Within HSE06, the (11-20) face of Ir3Si2 (P-3m1) (7.9 Å film) is found to have a work function Φ of 5.0 eV.

Within HISS, the (100) face of TbRu2P2 (I4/mmm) (4.0 Å film) (remark: doubtful) is found to have a work function Φ of 4.4 eV.

Within PBEsol, the (11-20) surface of Ta2RuNiSi2 (R3m) (10.2 Å film) is found to have a work function Φ of 4.4 eV.

The (100) face of ordered CdS0.5Se0.5 (Pmmn) (5.8 Å film) was studied in PBEsol, where its work function Φ equals 5.0 eV.

Within PBEsol, the (100) face of Ni7As2Te (I4/mmm) (3.8 Å film) is found to have a work function Φ of 4.5 eV.

Within r2SCAN, an antimony atom occupying a sulfur lattice site (next to 2 Sn and 1 Zr) in a sheet of ZrSnS2Te2 (1 in 12) (remark: doubtful) is found to have a work function Φ of 5.7 eV.

The (100) face of Ti3InN (C2/m) (17.7 Å film) was studied in r²SCAN+SOC, where its work function Φ equals 3.9 eV.

The (10-11) face of HfCu2 (P6/mmm) (11.2 Å film) was studied in HLE17, where its work function Φ equals 4.5 eV.

The (100) face of YbCr2Si2 (I4/mmm) (5.6 Å film) was studied in r2SCAN (remark: doubtful), where its work function Φ equals 4.0 eV.

Within r2SCAN, the (100) face of Pt2Ni (I4/mmm) (6.8 Å film) is found to have a work function Φ of 4.7 eV.

Within r2SCAN, the (11-20) face of La2AgIn3 (P3m1) (4.9 Å film) is found to have a work function Φ of 3.7 eV.

Within HSE06, the (10-10) face of Nb2PtAl3 (P63/mmc) (13.5 Å film) is found to have a work function Φ of 4.0 eV.

The (100) face of AgSn (I4/m) (10.6 Å film) was studied in PBEsol, where its work function Φ equals 4.3 eV.

Within r²SCAN+SOC, the (110) face of La4Pd2Sn5 (C2/m) (12.9 Å film) is found to have a work function Φ of 3.9 eV.

A two-dimensional (2D) nanosheet of GdTe3 was studied in PBEsol (remark: doubtful), where its work function Φ equals 4.8 eV.

The (11-20) face of Zr2AlN (R-3m) (9.6 Å film) was studied in r2SCAN, where its work function Φ equals 3.2 eV.

Within r2SCAN, the (100) face of TiRhCu2 (I4/mmm) (5.3 Å film) is found to have a work function Φ of 4.5 eV.

Within HSE06, the (101) face of Mn2AgAl3 (P4/mmm) (10.7 Å film) is found to have a work function Φ of 4.1 eV.

A (11-20) slab of CaLa2Ir (about 8 Å thick (on the ordered crystal's own axes), with Ba for the outermost Ca) was studied in HISS, where its work function Φ equals 2.6 eV.

Within HSE06, the (010) face of CoAl2Si2 (C2/m) (5.5 Å film) is found to have a work function Φ of 4.8 eV.

The (001) face of TiGe (Cmcm) (12.8 Å film) was studied in PBEsol, where its work function Φ equals 4.0 eV.

The (100) face of Ti2PtSi2 (P4/mbm) (12.4 Å film) was studied in WC, where its work function Φ equals 3.7 eV.

Within AM05, the (001) face of NiCu8 (I4/mmm) (5.3 Å film) is found to have a work function Φ of 4.5 eV.

The (010) face of V3Cu (Cmmm) (9.7 Å film) was studied in r2SCAN, where its work function Φ equals 4.5 eV.